First-principles data

## MgHfNiZn (No. 216)
r2SCAN+SOC results
density of states within about 0.4 eV of the Fermi level: 0.486 states/eV per atom

## Sr₃MgHf₂Zr₂Sb₈ (No. 12)
r2SCAN meta-GGA results
remark: doubtful
density of states within about 0.4 eV of the Fermi level: 0.217 states/eV per atom

## Zr₄NbC₅ (No. 139), W incorporated on the Zr sublattice (WZr) (site 2 of 2), 12.5% W
r2SCAN+rVV10 results
density of states within about 0.4 eV of the Fermi level: 0.266 states/eV per atom

## Nb₇C₃N₄ (No. 187)
MS2 results
density of states within about 0.4 eV of the Fermi level: 0.453 states/eV per atom

## A15 V₃Sb, Si incorporated on the Sb sublattice (Si_Sb), 1 in 8
rev-vdW-DF2 results
density of states within about 0.4 eV of the Fermi level: 0.972 states/eV per atom

## Mg₄In₃Ga₂ (No. 12)
r2SCAN+SOC results
density of states within about 0.4 eV of the Fermi level: 0.354 states/eV per atom

## HfZr2MoN4 (P3m1), C substituting for N (next to 3 Hf and 3 Mo), 1 in 16
r2SCAN+SOC results
density of states within about 0.4 eV of the Fermi level: 0.475 states/eV per atom

## Y₂Pt₈P (No. 8), neutral vacant Pt site (VPt) (site 5 of 5), 33-atom cell
r2SCAN meta-GGA results
density of states within about 0.4 eV of the Fermi level: 0.445 states/eV per atom